Calculated properties

## gas-phase reaction Hf(CH3O)(MeCp)2(CH3) → Hf(CH3O)(MeCp)(CH3) + MeCp
PBE0-D3(BJ) results
remark: not checked against measurements
reaction enthalpy at 298 K: 377.4 kJ/mol
reaction entropy at 298 K and 1 bar: 243 J/(mol K)

## non-crystalline Si4O5N2, reaction Si-N + HF → Si-F + H-N of one molecule with one Si-N bond, one bond of length 1.84 Å, chosen for low product energy, between the attacked Si (bound to 3 O and 1 N) and the departing N (bound to 3 Si, at 110° and 142° to the bond)
transition-state theory on r2SCAN+rVV10 results
remark: not checked against measurements; a learned potential made the glass; rough, as the saddle's unstable mode wasn't resolved; no tunnelling or back reaction
log10 of the prefactor in s⁻¹ (including the zero-point term, 900 °C): 13.0

## InGaZnO4 (space group P2/m), Al on Ga's site next to interstitial O, Ga and Zn ordered in rows, charge +1, C1 but nearly Cs symmetry, local vibrational mode: the highest of 3, mainly a stretch of O-O
DFT-r2SCAN results
remark: its lab check passed, but had no case like this; a nearby empty level may soften the modes too much
harmonic wavenumber: 1088 cm-1
harmonic wavenumber (¹⁸O in place of ¹⁶O at the defect's O): 1058 cm-1
harmonic wavenumber (¹⁸O in place of ¹⁶O at an O 1.34 Å from the defect's O): 1058 cm-1

## cubic CaF2 (space group Fm-3m), point defect Y_Ca
DD-RSH-CAM results
remark: a lower state may be missing; this method missed its lab check on levels
emission width at 300 K (hole capture at charge 0): 0.83 eV

## amorphous phase of In-Ga-Zn-O with 2:1:2 cation stoichiometry, O atom (of a hydroxyl; neighbours Ga at 2.04 Å (which has 5 O), Ga at 2.07 Å (5 O), Zn at 2.13 Å (5 O); H at 0.974 Å; 0.97 Å from the defect) at interstitial H (charge +1; as a hydroxyl; nearest metals Ga at 2.3 Å, Zn at 2.4 Å, Ga at 2.5 Å, Ga at 2.9 Å and In at 3.3 Å)
DFT-r2SCAN results
remark: such values missed their lab check; a learned potential made the glass; includes a lasting rearrangement of the glass
quadrupole coupling C_Q of ¹⁷O: -4.94 MHz
field-gradient asymmetry η: 0.60

## gas-phase dissociative ionization e⁻ + SiMeBr3 → SiBr3⁺ + CH3 + 2 e⁻
ωB97M-V//ωB97X-D3(BJ) results
remark: not checked against measurements
thermochemical threshold energy at 0 K: 11.44 eV

## orthorhombic YNiSi3 (space group Cmmm), geometry optimized at the r²SCAN level, axis convention a < c < b
r2SCAN + SOC results
product ρλ of resistivity and mean free path (constant mean free path, along a): 15.0 ×10⁻¹⁶ Ω m²
product ρλ of resistivity and mean free path (constant mean free path, along b): 49.5 ×10⁻¹⁶ Ω m²
product ρλ of resistivity and mean free path (constant mean free path, along c): 16.2 ×10⁻¹⁶ Ω m²
product ρλ of resistivity and mean free path (constant mean free path, from the conductivity's mean over directions): 20.2 ×10⁻¹⁶ Ω m²

## Ti on W's site beside a vacancy of Se in free-standing monolayer 2H-WSe2
rev-vdW-DF2 results
most stable charge with Fermi level in mid gap: -1 e

## baddeleyite-type HfO2, point defect Hf_i, overall spin moment 1 μB when the defect charge is +1, 0 μB when it is 0, metastable arrangement when it is 0
HISS results
mass-weighted displacement ΔQ between the charge states (+1/0): 2.60 amu^½ Å
largest displacement of an atom between the charge states (+1/0): 0.15 Å

## lone magnesium adatom on suspended monolayer 1H-WSe2 with one W and three of its coordinating Se atoms missing, cut from the upper surface, relaxed adsorption configuration, approached from below
r2SCAN+rVV10 results
Bader charge of Mg: 1.58 e
Hirshfeld moment of Mg: 0.00 μB
net spin moment: 0 μB
shortest Mg-Se distance: 2.50 Å
shortest Mg-W distance: 2.87 Å

## isolated neutral Xe–Re atom pair, spin-polarized (unrestricted), lowest state found
scalar-relativistic MP2 results
remark: unlike r2SCAN's
net number of unpaired spins (1.2 Å apart): 1
net number of unpaired spins (1.4 Å apart): 1

## gas-phase reaction Se(OMe)2 → Se(OMe) + OMe
PBE0-D3(BJ) results
Se-O distance to the leaving ligand in the reactant: 1.778 Å
total Wiberg-Mayer bond order to the leaving ligand: 0.88
relaxed force constant of the bond that breaks: 354 N/m
Bader charge on the leaving ligand in the reactant: -0.49 e
electronic dissociation energy to unrelaxed fragments: 247 kJ/mol

## hydroxylated (0001) surface of α-Al2O3 with OH coverages of 5.1 nm⁻² (terminal) and 5.1 nm⁻² (bridging)
r2SCAN ΔSCF on r2SCAN+rVV10 geometries results
core-level O 1s binding energy (interior line, about 6 Å deep, from the vacuum level, calibrated to one measured line): 536.52 eV

## wurtzite ZnO (space group P63mc), point defect Ga_Zn, at the chemical-potential limit giving the lowest formation energy, Δμ(Ga) = -0.48 eV, Δμ(Zn) = 0 eV (elemental references)
r2SCAN with HSE06 band edges + a hydrogenic model with r2SCAN's band mass results
remark: not checked against measurements
formation energy with Fermi level at valence band top (charge 0): -0.08 eV

## amorphous phase of In-Ga-Zn-O with 2:1:3 cation stoichiometry, In atom (bonded to 6 O at 2.07 to 2.36 Å), quenched structure 1, no defects
HSE06 on r2SCAN geometries results
remark: such values missed their lab check, which had only other elements; a learned potential made the glass
quadrupole coupling C_Q of ¹¹⁵In: -232 MHz

## CH4 on Mo(110) with one threefold-hollow O per two surface Mo atoms in a (2×1) arrangement, not dissociated, surface concentration 0.89E14 cm-2
r2SCAN+rVV10 results
remark: not checked against measurements
adsorption energy (negative if bound): -0.21 eV

## Si (Fd-3m) with Ga on 1.56% of the Si sites (7.7×10²⁰ cm⁻³), periodic array of neutral dopants, at the undoped r2SCAN lattice, no spin-orbit coupling
LAK on r2SCAN geometries results
remark: not checked against measurements
calculated band gap of the undoped host: 1.137 eV

## NiSi2 (space group Fm-3m), free-standing 1.26 nm thick (100) film, 9 atomic layers, both faces Si-terminated, 300 K, current along [011]
DFT-r2SCAN results
remark: not checked against measurements
ballistic conductance per width: 11.7 G₀/nm
ballistic conductance per cross-sectional area: 0.723 ×10¹⁵ S/m²
ratio to the bulk's ballistic conductance per area: 1.31
ratio to the bulk's conductivity (at the same constant relaxation time): 1.45

## gas-phase H-loss channel [AsH2(OH)]⁺ → [AsH(OH)]⁺ + H
ωB97M-V//ωB97X-D3(BJ) results
remark: not checked against measurements
dissociation energy at 0 K: 1.74 eV

## freestanding (001)-oriented Hf0.5Zr0.5O2 thin film 12 cation layers thick, cut from the ferroelectric orthorhombic Pca2_1 phase, P along c, Hf and Zr ordered on alternate planes, 1×2 in-plane supercell, transfer of 1 O²⁻ per 53 Å² from the negative side to the positive side
r2SCAN+rVV10 results
remark: not checked against measurements
change from the bulk in the spacing between cation layers 1 and 2 (counted from the polarization's positive face): 1.2 %
change from the bulk in the spacing between cation layers 2 and 3 (counted from the polarization's positive face): -1.3 %
change from the bulk in the spacing between cation layers 3 and 4 (counted from the polarization's positive face): -1.1 %
change from the bulk in the spacing between cation layers 4 and 5 (counted from the polarization's positive face): -0.2 %
change from the bulk in the spacing between cation layers 5 and 6 (counted from the polarization's positive face): -0.2 %
change from the bulk in the spacing between cation layers 6 and 7 (counted from the polarization's positive face): -0.1 %

## cuprite Cu2O, V_O–Cl_O pair, charge -1, atom: O with 4 Cu at 1.82 to 1.90 Å, 4.2 Å from the defect
HSE06 ΔSCF on r2SCAN geometries results
remark: such values missed their lab check
core-level O 1s binding-energy shift (relative to the perfect crystal): -1.16 eV

## gas-phase dissociation Sb(vinyl) → Sb + C2H3
PBE0-D3(BJ)//ωB97X-D3(BJ) results
remark: not checked against measurements
bond dissociation energy at 0 K: 2.51 eV

## a shorted capacitor of polar (Pca21) HfO2 (001) between N-ended VN(111) electrodes, 8 cation planes thick, rock-salt VN strained to fit the film, abrupt single-domain model, polarization counted from cubic fluorite
PBEsol on r2SCAN+rVV10 geometries results
remark: not checked against measurements; an electrode reconstructed
out-of-plane electric field in the film (negative if it opposes the polarization): 8.5 MV/cm

## CuAu-type MgIn
PBEsol + Boltzmann transport results
remark: the same calculation in r2SCAN missed its lab check
phonon-limited resistivity at 295 K (along a): 4.79 μΩ cm
phonon-limited resistivity at 295 K (along c): 5.97 μΩ cm
phonon-limited resistivity at 295 K (averaged over directions): 5.13 μΩ cm